Simulation summary

CaWO4 (I41/amd); hybrid DFT (HSE06); a 7.387 Å; c 6.683 Å
epsilon-titanium monoxide, Co substitutional on Ti (6-fold site), 1 in 18; DFT (r2SCAN); a 4.991 Å; c 2.865 Å; ⟨d_NN⟩ (dopant site, 6-fold coordination) 2.209 Å; ΔV/V (per-atom volumes) 0.498 %
chalcopyrite copper aluminum diselenide (No. 122), Tl substitutional on Al, 1 in 10; DFT (r2SCAN); a 5.620 Å; c 11.14 Å; ⟨d_NN⟩ (dopant site, 4-fold coordination) 2.667 Å; ΔV/V (per-atom volumes) 1.806 %
VPt6Pd (No. 123); DFT (r2SCAN); a 3.906 Å; c 7.795 Å
Ti2AlC (No. 160); DFT (r2SCAN); a 3.049 Å; c 20.66 Å
Y3TaO7 (P-1); hybrid DFT (HSE06); a 6.322 Å; unit cell dimension b 6.438 Å; c 7.529 Å
TiRhCuSn (No. 216); DFT (r2SCAN); a 6.261 Å
Ti2ZrMoC4 (R3m); DFT (r2SCAN); a 3.131 Å; c 30.71 Å
anti-Ruddlesden–Popper Ca4Bi2O, Cl substitutional on O, 1 in 5; DFT (r2SCAN); a 4.798 Å; c 16.70 Å; ⟨d_NN⟩ (dopant site, 4-fold coordination) 2.657 Å; ΔV/V (per-atom volumes) 3.828 %
Ge8SSe6Te (No. 1); DFT-PBEsol; a 3.933 Å; unit cell dimension b 7.018 Å; c 13.58 Å
MgPd4Sn2 (No. 166); DFT (r2SCAN); a 4.461 Å; c 21.88 Å; D_calc 9.080 g cm⁻³; mean nearest-neighbour distance 2.701 Å; min. internuclear distance 2.677 Å
C3N (Cmmm), S substituting for N, 6.25% S; r2SCAN+D3(BJ); a 4.252 Å; unit cell dimension b 7.363 Å; c 6.371 Å; average distance from the dopant site to its nearest neighbor 1.493 Å; ΔV/V (per-atom volumes) -0.461 %